Simulation summary

| Compound | Case | Theory | Remark | In 1s BE shift (initial state only) vs. mean In BE of the defect-free film [eV] | In 1s binding energy shift without final-state effects, relative to the same atom in the absence of the defect [eV] |
|---|---|---|---|---|---|
| amorphous InGaZnO₄ | In atom (bonded to 6 O; to 5 O without the defect; 3.36 Å from the defect) at an O vacancy (charge +2; the missing O was bonded to 1 In, 1 Ga and 1 Zn; nearest metals Zn at 2.0 Å, Ga at 2.3 Å, In at 2.5 Å, Ga at 3.1 Å and Ga at 3.3 Å) | r2SCAN | not checked against measurements; a learned potential made the glass; without the cell's charged background, about 0.2 eV higher per unit of positive charge; with the core hole its sign may differ | -0.33 | -0.06 |